First-principles data

formula	space group	system	functional	remark	result
Sr2Ta2O7	Cmc21	-	DFT (r2SCAN)	-	formation energy -3.33 eV per atom
NbSi	Cmcm, #63	(111) surface plane, Si-terminated, with Nb beneath	DFT (r2SCAN)	-	isotropic part of the surface stress tensor (positive for tension) 2.3 N/m
CdSiSb<sub>2</sub>	I-42d, #122	nickel substitutional on cadmium, in the growth environment that most promotes this defect	r2SCAN+rVV10 with HSE06 band edges	-	formation energy (E<sub>F</sub> = E<sub>g</sub>/2) 1.65 eV
CsAgO	I4/mmm, #139	cesium self-interstitial	r2SCAN+rVV10 with HSE06 band edges	-	trap level E<sub>t</sub> − E<sub>v</sub> (+/0) 2.62 eV; trap depth E<sub>c</sub> − E<sub>t</sub> (+/0) 0.12 eV
Sr8AuN4	R-3m	(0001) surface, ending in half a plane of Au over 4 Sr	r2SCAN+rVV10	-	vacuum work function 3.33 eV
C<sub>3</sub>H<sub>6</sub>KO<sub>7</sub>P	P2<sub>1</sub>2<sub>1</sub>2<sub>1</sub>, #19	(001) surface plane, H-terminated, with half a plane of H, O (out of CO), H, C (out of CO), half a plane of H and CP beneath, from the bulk band edges	hybrid DFT (HSE06)	-	electron affinity (EA) 0.21 eV
EuRhSi<sub>3</sub>	I4mm, #107	(101) surface plane, terminated by half a plane of Eu, with Si beneath	DFT (r2SCAN)	-	vacuum work function 3.09 eV
MgFeCrO<sub>4</sub>	Imma, #74	(101) surface plane, terminated by half a plane of Fe, with Mg beneath, from the bulk band edges	r2SCAN+U	-	electron affinity (EA) 2.30 eV
Al<sub>2</sub>(CN<sub>2</sub>)<sub>3</sub>	R-3c, #167	phosphorus substitutional on nitrogen	r2SCAN with HSE06 band edges	further charges may be stable	trap level E<sub>t</sub> − E<sub>v</sub> (4+/2+) 0.63 eV; trap depth E<sub>c</sub> − E<sub>t</sub> (4+/2+) 3.54 eV; trap level E<sub>t</sub> − E<sub>v</sub> (+/0) 1.53 eV; trap depth E<sub>c</sub> − E<sub>t</sub> (+/0) 2.64 eV
Cs2PaF7	C2/c	(20-1) surface, ending in F over F	DFT (r2SCAN)	-	theoretical energy gap at the surface 4.61 eV
HgGa<sub>4</sub>Sb<sub>4</sub>Te	R3m, #160	tellurium vacancy defect	r2SCAN+rVV10 with HSE06 band edges	-	trap level E<sub>t</sub> − E<sub>v</sub> (0/-) 0.20 eV; trap depth E<sub>c</sub> − E<sub>t</sub> (0/-) 0.37 eV; trap level E<sub>t</sub> − E<sub>v</sub> (-/2-) 0.33 eV; trap depth E<sub>c</sub> − E<sub>t</sub> (-/2-) 0.25 eV
olivine-type Mg<sub>2</sub>SiS<sub>4</sub>	-	fluorine substitutional on sulfur, crystallographic site 4c, frac. coords. [0.41, 0.25, 0.26]	r2SCAN with HSE06 band edges	-	emission bandwidth at room temperature for hole capture by a center of charge -1 0.55 eV